r2SCAN meta-GGA run on ScPtPdZn (space group I-4m2) finished: energy of formation = -0.9 eV/atom
rev-vdW-DF2 run on TaSnTiS6 (space group Cm, monoclinic) (remark: doubtful: it includes the strain energy of another functional's geometry) finished: energy of formation = -1.0 eV/atom